Calculated properties

Formula; Space group; Method; Compression modulus [GPa]
CaIrAl₄Si₂; P4/mmm; PET-OMAD-S (machine-learned potential); 90